First-principles data

* amorphous Ge₁₆Sb₁₃Se₇₁: r2SCAN+rVV10 (remark: a learned potential made the glass) mass density 4.525 g/cm³, modulus of elasticity 15.6 GPa, mean number of nearest neighbours 2.47, mean bond length 2.460 Å, per-atom formation energy -0.144 eV/atom
* amorphous Ge₃₅Si₃₅Te₃₀: r2SCAN+rVV10 (remark: a learned potential made the glass) mass density 4.555 g/cm³, modulus of elasticity 54.1 GPa, mean number of nearest neighbours 3.41, mean bond length 2.494 Å, per-atom formation energy 0.114 eV/atom
* amorphous Ti64Ta31Ge5 oxide: r2SCAN+rVV10 (remark: a learned potential made the glass) mass density 5.347 g/cm³, modulus of elasticity 108 GPa, mean cation coordination number 5.58, mean bond length 1.939 Å, per-atom formation energy -3.12 eV/atom
* amorphous Al68Hf19Ti13 oxide: r2SCAN+rVV10 (remark: a learned potential made the glass) mass density 4.775 g/cm³, modulus of elasticity 152 GPa, mean cation coordination number 5.07, mean bond length 1.897 Å, per-atom formation energy -3.34 eV/atom
* amorphous Co₇₄B₂₀P₆: r²SCAN (remark: a learned potential made the glass) mass density 8.128 g/cm³, mean number of nearest neighbours 12.0, mean bond length 2.392 Å, per-atom formation energy -0.0264 eV/atom
* amorphous As₃₆Sb₃₃Te₃₁: r2SCAN+rVV10 (remark: a learned potential made the glass) mass density 5.703 g/cm³, modulus of elasticity 27.5 GPa, mean number of nearest neighbours 2.82, mean bond length 2.737 Å, per-atom formation energy 0.0738 eV/atom
* amorphous Al61Si39 oxynitride with 12% N: r2SCAN+rVV10 (remark: a learned potential made the glass) mass density 2.865 g/cm³, modulus of elasticity 121 GPa, mean cation coordination number 4.28, mean bond length 1.755 Å, per-atom formation energy -2.83 eV/atom
* amorphous (Al₂O₃)₀.₅₃₈(HfO₂)₀.₂₉₂(TiO₂)₀.₁₆₉: r2SCAN+rVV10 (remark: a learned potential made the glass) mass density 4.747 g/cm³, modulus of elasticity 153 GPa, mean cation coordination number 5.05, mean bond length 1.893 Å, per-atom formation energy -3.34 eV/atom